crystal & case & functional & remark & calculated mean energy of the Sn p level in the gap (above the valence band edge) [eV] & calculated bottom of the Sn p level in the gap (above the valence band edge) [eV] & calculated top of the Sn p level in the gap (above the valence band edge) [eV] & occupation of the in-gap Sn p state [%] & share on Sn of the Sn p level in the gap [%] \\
\hline
4H-SiC (P63mc) with Sn on 0.781% of the C sites (3.8×10²⁰ cm⁻³) & periodic array of neutral dopants, site beside 4 Si (hexagonal), at the undoped r2SCAN lattice, site symmetry 3m, no spin-orbit coupling & DFT (r2SCAN) & not checked against measurements; another form is close in energy, and other methods may prefer it & 0.71 & 0.51 & 1.03 & 100 & 32 \\
F-43m 3C-SiC with Sn impurities filling 3.7% of the C sites (N_Sn = 1.8×10²¹ cm⁻³) & neutral dopants arranged periodically, fixed undoped r2SCAN cell, without spin-orbit interaction & LAK on r²SCAN geometries & not checked against measurements; the valence band edge is ill-defined & 0.90 & -0.08 & 1.54 & 100 & 35 \\
4H-SiC:Sn (P63mc, 1.56% of C sites, [Sn] = 7.6×10²⁰ cm⁻³) & periodic neutral impurity centers of 3m symmetry, hexagonal site with a first shell of 4 Si, pristine r2SCAN lattice vectors, non-SOC calculation & DFT (r2SCAN) & not checked against measurements; another form is close in energy, and other methods may prefer it & 0.79 & 0.56 & 1.10 & 100 & 33 \\